| crystal | theory | remark | upper-limit estimate of log10(k<sub>∞</sub> / s⁻¹) at T = 200 °C | upper-limit estimate of log10(k<sub>∞</sub> / s⁻¹) at T = 300 °C | upper-limit estimate of log10(k<sub>∞</sub> / s⁻¹) at T = 400 °C |
|---|---|---|---|---|---|
| gas-phase reaction GaCl3(PH3) → GaCl3 + PH3 | a collision-limit estimate on PBE0-D3(BJ) | not checked against measurements | 9.2 | 10.5 | 11.5 |
| gas-phase reaction V(O)Et3 → V(O)Et2 + Et | a collision-limit estimate on PBE0-D3(BJ) | not checked against measurements | -1.9 | 1.7 | 4.2 |
| gas-phase reaction Bi(OSiMe3)3 → Bi(OSiMe3)2 + OSiMe3 | a collision-limit estimate on CCSD(T)//PBE0-D3(BJ) | not checked against measurements | -19.4 | -12.3 | -7.4 |
| gas-phase reaction Ti(OH)3 → Ti(OH)2 + OH | a collision-limit estimate on PBE0-D3(BJ) | not checked against measurements | -36.2 | -27.0 | -20.6 |
| gas-phase reaction SnH3Me → SnH3 + Me | a collision-limit estimate on r2SCAN-D4//PBE0-D3(BJ) | not checked against measurements | -11.1 | -6.0 | -2.5 |
| gas-phase reaction BiCl3 → BiCl2 + Cl | a collision-limit estimate on ωB97M(2)//PBE0-D3(BJ) | not checked against measurements | -15.8 | -10.1 | -6.1 |
| gas-phase reaction AsF2 → AsF + F | a collision-limit estimate on ωB97M(2)//PBE0-D3(BJ) | not checked against measurements | -32.9 | -24.3 | -18.3 |
| gas-phase reaction SF → S + F | a collision-limit estimate on ωB97M(2)//PBE0-D3(BJ) | not checked against measurements | -23.2 | -16.4 | -11.7 |